Q: What does hybrid DFT (HSE06) give for Ba2HgO6W in Fm-3m?
A: The computed band gap is 3.9 eV.

Q: What does DFT (r2SCAN) give for F3SSbSn in P1?
A: The computed EP at the smallest direct gap is 0.21 eV.

Task: estimate the DFT (r2SCAN) result for CaAu in Pm-3m.
Answer: V/N 23 Å^3/atom

Q: What does DFT (r2SCAN) give for KCuOF2 in P4/mmm?
A: The density is 4.17 g/cm3, the decomposition energy (negative if stable) is 206 meV atom⁻¹, the cohesive energy of the solid is 3.61 eV atom⁻¹ and the electronic DOS g(EF) is 0.43 per eV per atom.